Calculated properties

r²SCAN on HSE06 geometries predicts that C on N's site in β-Si3N4 (space group P63/m) (charge 0, spin 1/2, on the N site with 3 Si at a mean 1.73 Å, about C3h symmetry, nucleus: N with 3 Si at 1.73 to 1.74 Å, 2.88 Å from the atom with the most spin, mean of 6 alike) has a ¹⁴N nuclear quadrupole coupling constant of -2.22 MHz and a local spin population from Voronoi analysis of 0.013 electrons.
RPBE-D3//r²SCAN+rVV10 gives AlMe2Cl adsorbed on hydroxylated bixbyite In2O3(111), with 3.4 bridging OH per nm² (coverage 0.56 × 10¹⁴ cm⁻², molecular state) (remark: not checked against measurements; at best metastable, as a reacted form is lower in r2SCAN+rVV10) an adsorption energy relative to half a free dimethylaluminum chloride molecule, [AlMe2Cl]2 of -1.55 eV.
transition-state theory on rev-vdW-DF2//r²SCAN+rVV10 predicts that the reaction [C2H5O]* + Hf(OtBu)4 → OtBu* + [C2H5O]Hf(OtBu)3 (Hf(OtBu)4 = tetrakis(tert-butoxo)hafnium) at a full inhibitor layer of ethanol (bound by EtOH → C2H5O* + ½ H2; 5.7 per nm²) on Ru(0001) (clean surface) (1.57 nm² periodic slab, gas held at 10 Pa) (remark: not checked against measurements; from a constrained structure, not a true saddle; with estimated vibrations) has a lg(k/s⁻¹) for the reaction starting from the adsorbed state, 250 °C of -28.7.
optB88-vdW on rev-vdW-DF2 geometries gives an ordered monolayer of the alkene C20H40 (Si-H* + R-CH=CH2 → Si-CH2CH2R*, R = octadecyl) on Si(111), with one H on each top Si atom (3.13 molecules per nm², 2 per cell) (remark: not checked against measurements) an energy change per molecule on reaction of the gas with the uncoated surface (negative if energy is released) of -3.41 eV.
HSEsol predicts that a silicon–germanium divacancy (Vac(Si)–Vac(Ge)) in zinc-blende SiGe (ordered alloy, ground-state structure in each charge state) (remark: the spin is unsure; not checked against measurements) has a minimum eigenvalue of the elastic dipole tensor P(q = -3), electron chemical potential at the VBM (positive for a defect that expands the host) of -29.3 eV, a second-largest principal value of the elastic dipole tensor P_ij at q = -3 with the Fermi level at the valence band edge (positive sign for expansion) of -17.9 eV and a largest principal value of the elastic dipole tensor in charge state -3 with the Fermi level at the VBM (positive for lattice expansion) of -14.9 eV.
PBE0-D3(BJ) on r²SCAN+rVV10 geometries predicts that the reaction Mg-O + H2O → Mg-OH + H-O of one molecule with one Mg-O bond in amorphous MgAl2O4 (at one 2.2 Å bond picked as typical, with the attacked Mg bonded to 5 O, and the leaving O to 2 Al and 2 Mg at angles of 90°, 95° and 106° to the bond) (remark: barely checked against measurements; a learned potential made the glass; other bonds change too; probably about 0.2 eV too low, to judge by coupled cluster on molecules; the search is unsure in glasses with a metal) has an E(TS) − E(free molecule) − E(empty glass) of 1.15 eV and a barrier to reaction from the molecule's energetically most favourable state beside the bond of 0.32 eV.
rev-vdW-DF2 predicts that the reaction CH3CH(CH3)OH* → CH3CH(CH3)O* + H* on Al-terminated γ-TiAl(110) has an O-H separation at the saddle point for the dissociating bond of 1.31 angstrom, a magnitude of the imaginary frequency at the transition state in the rigid-slab approximation of 1275 cm^-1, a net QTAIM charge on the adsorbate in the transition state of -0.79 e and a zero-point energy contribution to the forward activation barrier of -0.20 eV.
r²SCAN+rVV10//PBE0-D3(BJ) gives the gas-phase reaction SiH3CH3 → CH3 + SiH3 (remark: not checked against measurements) a reaction enthalpy at 298 K of 343.0 kJ/mol.
TASK predicts that PdY (space group Cmcm, #63) (remark: not checked against measurements) has an A_FS (sum of spin-up and spin-down) of 24.8 Å⁻², a mean Fermi velocity v_F of 6.21 ×10⁵ m/s and a density of states at the Fermi level of 0.603 states/(eV atom).
DFT-r2SCAN predicts that Mn diffusion via vacancies in ScAl3 (space group Pm-3m, #221) (replacing aluminum, with an aluminum-site vacancy as its partner) (remark: not checked against measurements) has an impurity–vacancy binding energy (positive if attractive) of -0.05 eV.
rev-vdW-DF2//r²SCAN+rVV10 predicts that the etch reaction MgO(s) + 2 CF3COOH(g) → Mg(CF3COO)2(g) + H2O(g) of MgO bulk (space group Fm-3m) (remark: only r2SCAN+rVV10 has a lab check's verdict) has an overall ΔE per removed atom of 0.79 eV.
HSE06 on r²SCAN geometries gives a Zn atom (neighbours O at 2.02, 2.04, 2.08, 2.13, 2.35 and 2.36 Å; nearest metal Zn at 2.71 Å; 2.47 Å from the defect) at interstitial H (charge +1; as a hydroxyl; nearest metals Zn at 2.4 Å, Zn at 2.4 Å, Zn at 2.5 Å, Zn at 2.7 Å and Zn at 2.8 Å) in amorphous In-Ga-Zn-O (In:Ga:Zn = 1:1:4) (remark: such values missed their lab check; a learned potential made the glass) a ⁶⁷Zn NQCC (C_Q) of -17.4 MHz and a quadrupolar asymmetry parameter η_Q of 0.23.
LDA on rescaled PBEsol geometries gives a large island, one atomic layer thick, on the (100) facet of Al (space group Fm-3m, #225) (unreconstructed surface, 2D Wulff shape from step edges parallel to [010] and [011], T = 0 K) (remark: the same calculation in r2SCAN+rVV10 missed its lab check; not converged with the slab's thickness or the k-mesh) a ratio of maximum to minimum island width of 1.35, a proportion of the island's total edge length in steps running along [010] of 6 % and a proportion of the island's total edge length in steps running along [011] of 94 %.
HSE06 on r²SCAN geometries gives a Ga atom (bonded to 4 O; 2.60 Å from the defect) at interstitial H (charge +1; as a hydroxyl; nearest metals Zn at 2.4 Å, In at 2.6 Å, Ga at 2.6 Å, In at 2.8 Å and In at 2.9 Å) in amorphous InGaZnO4 (cooled at 270 K/ps) (remark: such values missed their lab check; a learned potential made the glass) a ⁷¹Ga quadrupolar coupling constant C_Q of 18.1 MHz.
vdW-DF2 predicts that N2H4/NiAl(110), clean surface (coverage 1.08 × 10¹⁴ cm⁻², molecular state) has a min. d(N–Al), adsorbate N to surface Al of 2.13 angstrom.
DFT-PBEsol gives S substituting for Si at the (103)[010] symmetric tilt grain boundary in C11b MoSi2 (one solute atom per 0.99 nm²) (remark: not checked against measurements) a Rice-Wang ΔW_sep per solute, most favorable free-surface site on either side of the fracture (< 0 embrittling) of -2.02 eV.
transition-state theory on CCSD(T)//PBE0-D3(BJ) gives the gas-phase reaction NbBr5 + NH3 → NbBr4(NH2) + HBr (remark: not checked against measurements; the barrier from the reactants' complex may be much higher) a decadic logarithm of the rate per molecule (s⁻¹) at T = 200 °C with 100 Pa of the co-reactant of -1.5, a decadic logarithm of the rate per molecule (s⁻¹) at T = 300 °C with 100 Pa of the co-reactant of -0.8 and a decadic logarithm of the rate per molecule (s⁻¹) at T = 400 °C with 100 Pa of the co-reactant of -0.4.
rev-vdW-DF2//r²SCAN+rVV10 gives AlN(10-10), with one F on each top Al and one H on each top N, after replacing 4.3 N per nm² by 3 F each (0.93 nm² cell) (remark: a rebuilt layer, which a real surface needn't reach) a shift of the vacuum level from the unmodified surface, relative to the potential deep in the slab of -2.02 eV.
B3LYP-D4/C-PCM predicts that the sixth transition state in the aqueous cleavage of the Si-N bond of Si(NH2)3-NHSiH3 (a cluster model of silicon nitride) by water (helped by ethylenediamine) (3 further explicit waters, etchant at 1 mol/L, associative path; at this point: Si-N breaks) has a Si–N_LG distance (LG: leaving group) of 2.523 angstrom and an imaginary frequency magnitude of 125 cm^-1.
DFT-r2SCAN gives a Zn atom (with a share of the trapped electrons; neighbours O at 1.88 and 2.03 Å; H at 1.76 Å; nearest metal In at 2.68 Å; 1.47 Å from the defect) at an O vacancy holding one H (charge -1; as H on metal; the missing O was bonded to 2 In and 2 Zn; nearest metals Zn at 1.5 Å, In at 2.1 Å, In at 2.2 Å, Zn at 2.4 Å and In at 3.4 Å) in amorphous In-Ga-Zn-O (In:Ga:Zn = 2:1:1) (remark: a learned potential made the glass; it may ionize in a larger cell; metals trap two of the electrons, and in HSE06 such forms are almost never as stable as charge +1) a change in s-orbital occupation in the atomic sphere relative to the same atom in the defect-free structure of 0.08.
HSE06 ΔSCF on r²SCAN+rVV10 geometries gives a surface O atom (bonded to 2 H and Hf; donating an H bond to O; 1.1 Å below the adsorbate-free surface's top heavy atom) beside intact adsorbed TaCl5 on non-crystalline HfO2 carrying 6.7 OH per nm² of surface (at a coverage of 0.84/nm²) (remark: its lab check passed, but had no case like this; one small patch, and a learned potential made the glass; a bond of the surface opens) an O 1s binding energy (referenced to the vacuum level of the adsorbate-free surface, calibrated to one measured line) of 538.10 eV and an E_B(O 1s) − E_B(substrate O 1s) of 3.75 eV.
ωB97M-V/SMD//B3LYP-D4 with no outer waters gives the aqueous conversion of [Sb(HPO4)(OH)2(H2O)]⁻ (seesaw, singlet, ligand bound by 1 phosphoryl O, protonated at phosphoryl O) to [Sb(HPO4)(OH)2]⁻ (trigonal pyramidal, singlet, ligand bound by 1 phosphoryl O, protonated at phosphoryl O) (balanced by liquid water; ligand, in any protonation state: phosphate) (remark: not checked against measurements) a ΔG°(25 °C) of -6.1 kJ/mol.
DFT-r2SCAN predicts that Ge at an interstitial site (Ge(i)) in alpha-Al2O3 (minimum-energy geometry along the jump path) (remark: a rival form or path lies close; not checked against measurements) has a minimum eigenvalue of the elastic dipole tensor P(q = +4), electron chemical potential at the VBM (positive for a defect that expands the host) of 9.2 eV, a second-largest principal value of the elastic dipole tensor P_ij at q = +4 with the Fermi level at the valence band edge (positive sign for expansion) of 10.9 eV and a largest principal value of the elastic dipole tensor in charge state +4 with the Fermi level at the VBM (positive for lattice expansion) of 62.1 eV.
RPBE//rev-vdW-DF2 gives the reaction CH2C(OH)CHCO* → CH2C(O)CHCO* + H* on Ni(111) (remark: not checked against measurements) a ΔE of reaction with adsorbates at infinite separation of -0.12 eV.
DFT-r2SCAN predicts that C at the coincidence boundary between Mo (110) and 3C-SiC (111) terminated by Si (Γ = 1/0.84 atoms/nm², 6:5 interface supercell, twisted by 19.5°, SiC lattice strained 2.3% and 0.2%) (remark: not checked against measurements; an idealized interface, with no sites tried inside the SiC; includes a transfer of charge that parted faces wouldn't have) has a free-surface segregation energy from an interstitial site in bulk Mo (negative if bound), solute on the SiC fracture surface of -0.69 eV.
scalar-relativistic ωB97M-V gives an isolated pair of neutral Kr and La atoms (lowest electronic state found, head-on collision, by centre-of-mass energy) (remark: not checked against measurements) a minimum approach distance at an energy of 1000 eV of 0.695 angstrom and a minimum approach distance at an energy of 3000 eV of 0.4907 angstrom.
rev-vdW-DF2 gives CN adlayer on the Rh(211) surface (slab area 1.07 × 10⁻¹⁴ cm² per cell) a Ē_f per adsorbate (θ = 0.9 nm⁻², zero of energy: CH4(g), NH3(g), H2(g)) of 1.18 eV, a Ē_f per adsorbate (θ = 2.8 nm⁻², zero of energy: CH4(g), NH3(g), H2(g)) of 1.22 eV, a Ē_f per adsorbate (θ = 3.7 nm⁻², zero of energy: CH4(g), NH3(g), H2(g)) of 1.44 eV, a Ē_f per adsorbate (θ = 5.6 nm⁻², zero of energy: CH4(g), NH3(g), H2(g)) of 1.79 eV, a Ē_f per adsorbate (θ = 7.5 nm⁻², zero of energy: CH4(g), NH3(g), H2(g)) of 2.01 eV and a Ē_f per adsorbate (θ = 8.4 nm⁻², zero of energy: CH4(g), NH3(g), H2(g)) of 2.13 eV.
PBEsol ΔSCF on HSE06 geometries gives an O atom (bonded to 2 Si at 1.60 to 1.67 Å with an angle of 148°; 3.4 Å from the defect's centre; 1.6 Å into the amorphous SiO2 from the interface at the C face (000-1) of 4H-SiC) at interstitial C (charge -1; spin moment 1 μB; 0.4 Å into the amorphous SiO2 from the interface at the C face (000-1) of 4H-SiC) in a stack of SiO2 on the polar planes of SiC (4H polytype, model 3) (remark: atoms' shifts narrowly missed their lab check; one small model of the interface; the mean of any spin-split line; a lower structure may be missing) a ΔE_B(O 1s) referenced to the average line position inside the a-SiO2 layer without the defect of -1.81 eV.
DFT-HSE06 predicts that a Zn atom (bonded to 4 O at 1.97 to 2.07 Å; 6.1 Å into the amorphous InGaZn4O7 from the interface) in a stack of amorphous HfO2 on amorphous InGaZn4O7 (remark: one small model of the interface) has a q_Zn (IAO, ground state) of 1.50 e.
r²SCAN+rVV10 predicts that the reaction OH* + MeSO3H → O3SMe* + H2O (surface group's replacement) on hexagonal wurtzite ZnO(0001) surface hydroxylated with 5.6 bridge-bonded OH per nm² (slab model with a 1.08 nm² lateral cell) (remark: not checked against measurements; the polar slab has an unscreened field; the product isn't quite the equation's) has an energy of the separated products relative to the separated reactants of -1.71 eV, an E_rxn with the gaseous product still adsorbed, relative to the separated reactants of -2.95 eV and a desorption energy of the volatile product of 1.23 eV.
PBEsol on r²SCAN+rVV10 geometries gives a free-standing (-201) nanosheet of β-Ga2O3 (C2/m) containing 6 layers of cations (indexed on a 12.2 × 3.0 × 5.8 Å cell, 2×1 cell, with 2 × (O replaced by NH) on each face per 45 Å² cell) (remark: not checked against measurements; sensitive to the arrangement of H) an absolute vacuum-level difference between the two surfaces of 0.01 eV.
harmonic transition-state theory on optB88-vdW//rev-vdW-DF2 predicts that the reaction SiF4* → SiF3* + F* on Si-terminated Mo3Si(110) (remark: the same calculation in rev-vdW-DF2 missed its lab check on barriers) has a log10 of the forward rate coefficient in s⁻¹ at 200 °C of 4.9, a log10 of the forward rate coefficient in s⁻¹ at 300 °C of 6.0, a log10 of the forward rate coefficient in s⁻¹ at 400 °C of 6.9, a log10 of the backward rate constant in site⁻¹ s⁻¹ at 300 °C and unit coverages of 2.4 and a log10 of the reactive sticking coefficient at 300 °C of -6.5.